{"compound": "elementary step AlI3* + * → AlI2* + I* on NiAl(100) with Al termination", "method": "harmonic transition-state theory on rev-vdW-DF2", "remark": "this method missed its lab check on barriers; it probably has a faster way to split", "decadic logarithm of the forward rate coefficient in s⁻¹ at 200 °C": 10.8, "decadic logarithm of the forward rate coefficient in s⁻¹ at 300 °C": 11.0, "decadic logarithm of the forward rate coefficient in s⁻¹ at 400 °C": 11.1, "log10 of the reaction probability per incident gas molecule at 300 °C": 0.0}
{"compound": "Pt(C2H4NO2)(H2O)2+ + C2H4NO2- = Pt(C2H4NO2)2 + 2 H2O (in aqueous solution)", "system": "ligand, in any protonation state: glycinate", "method": "LC-ωPBE-D3(BJ)/SMD//B3LYP-D4 with no outer waters", "remark": "the same calculation in ωB97M-V/SMD missed its lab check; the method's mean absolute error on like measurements is 10.4 log units", "log10 K_assoc at T = 25 °C": 25.7}
{"compound": "a parallel bilayer of MgBr2 on SnSe2 sliding from AbC AbC to AbC BcA stacking", "system": "sites lettered from the bottom, anions in capitals, strained to a common lattice", "method": "rev-vdW-DF2", "remark": "not checked against measurements", "lattice constant a [Å]": 3.836, "change in the electrostatic potential step (top vacuum minus bottom vacuum) [mV]": -30.1, "switchable 2D polarization (half the absolute change in out-of-plane dipole moment per unit area) [pC/m]": 0.133}
{"compound": "a 3-atom Re cluster on α-cristobalite SiO2(101) with 2.4 OSiMe3 and 2.4 OH per nm²", "system": "lowest form found, unreacted with the surface", "method": "r²SCAN+rVV10", "remark": "this method missed its lab check; an atom lies within the surface; may include a change of the surface itself; rests on an intact structure that is metastable against reacting with the surface", "E_b/n relative to isolated adatoms (positive = attractive) [eV]": 2.50, "adatom detachment energy (one atom, final state an isolated adatom) [eV]": 3.85}
{"compound": "Re4/Ti(0001)", "system": "unreacted with the surface", "method": "DFT-PBEsol", "remark": "the same calculation in r2SCAN+rVV10 missed its lab check; the program warned about an electronic state; the slab's magnetism may be an artefact", "energy change on going from the flat-lying to the heaped or upright form [eV]": 2.11}
{"compound": "beta-Si3N4 (0001) surface, 6.0 NH2/nm² + 6.0 NH/nm²", "system": "reaction N-H* + HfI4 → N-HfI3* + HI (first ligand exchange), 1.50 nm² cell", "method": "ωB97M-V//r²SCAN+rVV10", "remark": "not checked against measurements", "E_ads before reaction (negative = bound) [eV]": -1.36}
{"compound": "splitting of surface-bound SiH3CH3 into surface-bound SiH2CH3 and H on the Co/Si-terminated (100) face of CoSi already carrying 4.3 PF3 adsorbates per square nanometer", "system": "1.17 nm² cell", "method": "r²SCAN+rVV10//rev-vdW-DF2", "remark": "the same calculation in rev-vdW-DF2 missed its lab check on clean surfaces' barriers; the slab's lower magnetic state isn't used", "activation energy from the adsorbed reactant [eV]": 0.17, "activation energy of the reverse reaction from the separately adsorbed products [eV]": 0.15, "TS energy vs. gas-phase reactant [eV]": -1.14, "change in transition-state energy from the clean surface, with both energies relative to the gas [eV]": 0.11}
{"compound": "AlHI2 adsorbed on η2-CuAl(001) terminated by Al and Cu (axes b < c < a)", "method": "RPBE//rev-vdW-DF2", "remark": "the same calculation in rev-vdW-DF2 missed its lab check", "adsorption energy (negative values indicate binding) [eV]": -1.50, "ΔE_f (vs. Al(s), HI(g), H2(g)) [eV]": -2.94}